compound & space group & case & functional & average volume per atom [A^3/atom] \\
\hline
NaBiTi$_2$O$_6$ (bismuth sodium titanate) & R3 & ε$_{biax}$ = +2.4% in the (0001) plane & PET-OMAD-S (machine-learned potential) & 12.0 \\